{"compound": "Mg14InSn", "space_group": "P4/mmm", "method": "DFT (r2SCAN)", "density of states at the Fermi energy [per eV per atom]": 0.34}
{"compound": "Ca3Cu9Al2", "space_group": "Immm", "method": "DFT (r2SCAN)", "density of states at the Fermi energy [per eV per atom]": 0.42}
{"compound": "BiBa5P2", "space_group": "I4/mcm", "method": "r2SCAN+rVV10", "density of states at the Fermi energy [per eV per atom]": 0.085}
{"compound": "BiSn4Pd3Sr2", "space_group": "P-4m2", "method": "DFT (r2SCAN)", "density of states at the Fermi energy [per eV per atom]": 0.37}